DFT results

Within RPBE//rev-vdW-DF2, H₂O* + Cl* → HCl* + OH* over Ru(0001) at an Cl precoverage of 5.9 per nm² (1.02 nm² surface supercell) is found to have an activation barrier from the separately adsorbed reactants of 1.29 eV and a reverse activation barrier from the separately adsorbed products of 0.02 eV.
Within optB88-vdW//rev-vdW-DF2, the reaction Zr(CH₃)Cl₃* + H* → ZrCl₃* + CH₄* on Al-terminated D023-ZrAl₃(110) (remark: the same calculation in rev-vdW-DF2 missed its lab check) is found to have an activation barrier from the separately adsorbed reactants of 0.97 eV.
*C₆H₆ + *O → *cyclo[CCHCHCHCHCH] + *OH on the (100) facet of Rh was studied in r2SCAN+rVV10//rev-vdW-DF2 (remark: the same calculation in rev-vdW-DF2 missed its lab check), where its activation barrier from the separately adsorbed reactants equals 1.35 eV.
Within r2SCAN+rVV10//rev-vdW-DF2, the reaction MoH2Cp2* + O* → MoH2(cyclo[CCHCHCHCH])(Cp)* + OH* on Mo(110) (remark: the same calculation in rev-vdW-DF2 missed its lab check; an adsorbate's ring lies on the surface, and has nearly left its metal) is found to have an activation barrier from the separately adsorbed reactants of 1.65 eV.
Within rev-vdW-DF2, the reaction AlH(CH3)2Cl* + Cu* → AlH(CH3)Cl* + Cu(CH3)* on Al/Cu-terminated η2-CuAl(001) (axes b < c < a) (remark: this method missed its lab check; the saddle is only one stage's, and another may be higher; DFT didn't follow the whole path) is found to have an activation barrier from the separately adsorbed reactants of 0.76 eV.
the reaction RuH₂(PF₃)₄* + H* → RuH(PF₃)₄* + H₂* on Al-terminated RuAl(100) precovered with 13.6 H per nm² (1.61 nm² surface supercell) was studied in r2SCAN+rVV10//rev-vdW-DF2 (remark: the same calculation in rev-vdW-DF2 missed its lab check on clean surfaces' barriers; an adsorbed state may be short-lived; it may split as it lands), where its activation barrier from the separately adsorbed reactants equals 0.34 eV.
the reaction Hf(CH3O)(MeCp)2(CH3)* + H* → Hf(MeCp)2(CH3)* + CH3OH* on Si-terminated HfSi(210) (axes b < c < a) was studied in optB88-vdW//rev-vdW-DF2 (remark: the same calculation in rev-vdW-DF2 missed its lab check), where its activation barrier from the separately adsorbed reactants equals 1.78 eV.
Within rev-vdW-DF2, the surface reaction TiI₄* + SiI₃* → TiI₃* + SiI₄* on the Si-terminated C49-TiSi₂(021) surface (axes a < c < b) (remark: this method missed its lab check; the surface itself rearranges; an adsorbate has partly split; close to its periodic image, so may depend on the cell's size; further bonds break past the saddle; the top lies below the separated reactants or products) is found to have an activation barrier from the separately adsorbed reactants of 0.72 eV.
Within r2SCAN+rVV10//rev-vdW-DF2, the reaction HfCpNCl2* + H* → HfCpNCl* + HCl* on Hf/N-terminated HfN(100) (remark: the same calculation in rev-vdW-DF2 missed its lab check; freeing the products takes more than this barrier; only an estimate, as no saddle converged; a reactant or product has no intact minimum) is found to have an activation barrier from the separately adsorbed reactants of 2.31 eV.
Within r2SCAN+rVV10//rev-vdW-DF2, the step in which adsorbed Al(C₂H₅)₂ and adsorbed NiCl₂ react to give adsorbed Al(C₂H₅)₂Cl and adsorbed NiCl on Al-terminated Ni₂Al₃(101̄1) (remark: the same calculation in rev-vdW-DF2 missed its lab check; the saddle is only one stage's, and another may be higher; DFT didn't follow the whole path) is found to have an activation barrier from the separately adsorbed reactants of 0.79 eV.
Ir(CH₂CHCH₂)(CO)₃* + O* → Ir(CO)₃* + CH₂CH(CH₂)O* over Ir(211) at an O precoverage of 7.7 per nm² (1.82 nm² surface supercell) was studied in r2SCAN+rVV10//rev-vdW-DF2 (remark: the same calculation in rev-vdW-DF2 missed its lab check on clean surfaces' barriers; an adsorbed state may be short-lived; it may split as it lands; an earlier saddle may be higher), where its activation barrier from the separately adsorbed reactants equals 1.36 eV.
Within optB88-vdW//rev-vdW-DF2, the reaction MoBr* + H* → Mo* + HBr* on Mo/Si-terminated tetragonal MoSi2(110) (remark: the same calculation in rev-vdW-DF2 missed its lab check; a lower path, on which other bonds change too, may exist) is found to have an activation barrier from the separately adsorbed reactants of 2.14 eV.
the step AlI₃* + CuCl* → AlClI₃* + Cu* on θ-CuAl₂(101) terminated by Al/Cu was studied in r2SCAN+rVV10//rev-vdW-DF2 (remark: the same calculation in rev-vdW-DF2 missed its lab check; the path's real top is probably higher; only an estimate, as no saddle converged; further bonds break past the saddle; the top lies below the separated reactants or products), where its activation barrier from the separately adsorbed reactants equals 0.60 eV.
*NH₃ + *Cl → *NH₂ + *HCl on the mixed Si/Ti-terminated Ti₅Si₃(0001) surface was studied in optB88-vdW//rev-vdW-DF2 (remark: the same calculation in rev-vdW-DF2 missed its lab check; the program warned about an electronic state), where its activation barrier from the separately adsorbed reactants equals 2.37 eV.
Within RPBE//rev-vdW-DF2, the reaction Ni(Me-amd)2* + O* → Ni(Me-amd)* + CH3NC(CH3)(O)NCH3* on Ni(111) (Me-amd: N,N'-dimethylacetamidinate) (remark: only an estimate, as no saddle converged) is found to have an activation barrier from the separately adsorbed reactants of 2.57 eV.
the reaction Al(CH3CH(CH2)CH3)2* + Ti(N(CH3)2)2Cl2* → Al(CH3CH(CH2)CH3)2Cl* + Ti(N(CH3)2)2Cl* on Al-terminated Al3Ti(110) was studied in RPBE//rev-vdW-DF2 (remark: close to its periodic image, so may depend on the cell's size; only an estimate, as no saddle converged), where its activation barrier from the separately adsorbed reactants equals 0.93 eV.
Within RPBE//rev-vdW-DF2, the reaction Ni(iPr-amd)2* + H* → Ni(iPr-amd)* + HiPr-amd* on Ni/Si-terminated NiSi(010) (axes b < a < c) (HiPr-amd: N,N'-diisopropylacetamidine, iPr-amd: N,N'-diisopropylacetamidinate) (remark: the surface itself rearranges; the barrier may be far too high, as the path may not begin at the reactant's lowest pose; may include a sideways shift of the top layer, which this method favours; only an estimate, as no saddle converged) is found to have an activation barrier from the separately adsorbed reactants of 2.21 eV.
cyclo[C(O)CCH₂CH₂CHCCH₂CH₂](ads) + O(ads) → cyclo[C(O)CCHCH₂CHCCH₂CH₂](ads) + OH(ads) on Pt(111) was studied in RPBE//rev-vdW-DF2, where its activation barrier from the separately adsorbed reactants equals 1.08 eV.
the reaction TiI4* + Al* → TiI3* + AlI* on Al-terminated γ-TiAl(110) precovered with 17.5 Al per nm² (1.37 nm² surface supercell) was studied in rev-vdW-DF2 (remark: this method missed its lab check on clean surfaces' barriers; an adsorbed state may be short-lived; it may split as it lands), where its activation barrier from the separately adsorbed reactants equals 0.20 eV.